According to r²SCAN, NaMgNdHg (space group F-43m, cubic) (+2% uniaxial strain parallel to [001]) (remark: not the ground state) has a net magnetic moment of 1.13 μB/atom.

At the PBE+U level, Gd2Pt2O7 pyrochlore shows a net magnetic moment of 1.27 μB/atom.

According to r²SCAN, Mn2BiSb2O7 (space group Cmc21, orthorhombic) has a net magnetic moment of 0.00 μB/atom.

At the GGA-PBEsol level, MnSe (space group Cmc21, orthorhombic) (-2% uniaxial strain parallel to [010]) shows a net magnetic moment of 0.00 μB/atom.

According to GGA-PBEsol, TiCoPtAl (space group P4mm, tetragonal) (at the lattice parameters of TiRuPtAl) has a net magnetic moment of 0.19 μB/atom.

At the LDA level, CoCu (space group Cmmm, orthorhombic) shows a net magnetic moment of 0.69 μB/atom.

At the GGA-PBE level, W7Co (space group Cmmm) shows a net magnetic moment of 0.22 μB/atom.

According to vdW-DF-C09, FeCoB2 (space group Pmc21, orthorhombic) has a net magnetic moment of 0.25 μB/atom.